Simulation summary

Q: What does MACE-MPA-0 (machine-learned potential) give for Ti2MnIr2CoAl2 (P-4m2, No. 115)?
A: The lowest optical phonon frequency at Γ (imaginary shown as negative) is 110.9 1/cm.

Task: estimate the PBEsol result for Ba2TiGeO6 (P4/mmm, No. 123).
Answer: ΔEf -2.79 eV per atom

Task: estimate the PBEsol result for BaCo2F6 (P-31m).
Answer: total magnetic moment per atom 0.67 μ_B/atom

Q: What does evGW0@r²SCAN give for Co4AsP3S4 (Cm, No. 8) (remark: doubtful)?
A: The calculated smallest valence-to-conduction band gap at the same k-point is 1.322 eV.

Q: What does LDA+SOC give for Hf2TiGe (Cmcm, No. 63)?
A: The N(E) within ~0.2 eV of EF is 0.851 states/eV per atom.

Q: What does HSE06+D3 give for CO2-III (Cmce, No. 64) (at 6 GPa)?
A: The unit-cell parameter a is 4.921 angstrom, the b-axis lattice constant is 4.455 angstrom, the c-axis length is 6.103 angstrom, the density is 2.185 g/cm³, the average nearest-neighbor distance ⟨dNN⟩ is 1.159 angstrom and the shortest O–neighbor distance in the first coordination shell is 1.159 angstrom.
When CO2 (dry ice, Pa-3) at ambient pressure is measured, the density is 1.563 g/cm³.

Q: What does PBEsol give for ScPtPd2 (P4/mmm)?
A: The lowest optical phonon frequency at Γ (imaginary shown as negative) is 130.1 1/cm.

Task: estimate the HSE06 result for Mg4SiGe3P2As6 (P1, No. 1) (-0.75% uniaxial strain along [001]).
Answer: calculated smallest valence-to-conduction band gap at the same k-point 1.949 eV